Calculated properties

A lead-for-silicon substitution (Pb_Si) in beta-Si₃N₄ (M_tot = 1 μ_B at q = -1, M_tot = 0 μ_B at q = -2) was studied in HISS (remark: one charge is never the lowest (negative U); it has rearranged away from the named sites; such values missed their lab check), where its lattice relaxation energy in charge state -1, starting from the relaxed structure of charge state -2 equals 1.40 eV and its lattice relaxation energy in charge state -2, starting from the relaxed structure of charge state -1 equals 2.85 eV.
A zinc-for-silicon substitution (Zn_Si) in alpha-quartz SiO₂ (N↑ − N↓ equivalent to 1 μB at q = +1 and 0 μB at q = 0, higher-lying local minimum at q = +1) was studied in DD-r2SCAN (remark: it has rearranged away from the named sites; the same atoms are lower as another defect; such values missed their lab check), where its lattice relaxation energy in charge state +1, starting from the relaxed structure of charge state 0 equals 1.58 eV and its lattice relaxation energy in charge state 0, starting from the relaxed structure of charge state +1 equals 2.01 eV.